## SiO₂ on pseudomorphic Si₀.₅Ge₀.₅(001) with the in-plane lattice constant of Si, Si dangling bond (backed by two Si and one Ge, a centre of the Pb family) with added F near the interface, in the Si₀.₅Ge₀.₅, 0.9 Å away from interface 1
r²SCAN results
remark: one site in one model; one charge is only metastable; a lower structure may be missing; the passivant doesn't stay bonded at the defect; the defect moves or rebonds away from this site; its rebonding leaves an atom further out short of a bond; the same calculation in HSE06 missed its lab check
(0/-1) charge transition level above the VBM of Si₀.₅Ge₀.₅: 1.91 eV